First-principles data

Compound & Symmetry & System & Theory & Remark & P_min (q = +1, EF at VBM), lowest principal value of the elastic dipole tensor Pij (P > 0 for expansion) [eV] & Middle principal elastic dipole moment at charge +1, Fermi level at VBM (sign convention: positive expands the crystal) [eV] & Maximum principal elastic dipole, charge +1, EF − E_VBM = 0 (positive for expansion) [eV] \\
\hline
Ga1 N1 & - & chlorine interstitial defect (Cl_i), minimum-energy geometry along the jump path & r²SCAN & a rival form or path lies close; not checked against measurements & 15.3 & 22.2 & 32.4 \\
Hf1 O2 & Pca2_1, orthorhombic & defect pair of a carbon substitutional on oxygen and a magnesium substitutional on hafnium (C_O–Mg_Hf), ground-state configuration in each charge state & r²SCAN & the supercell may bias an open shell's anisotropy; not checked against measurements & -5.4 & 3.6 & 9.1 \\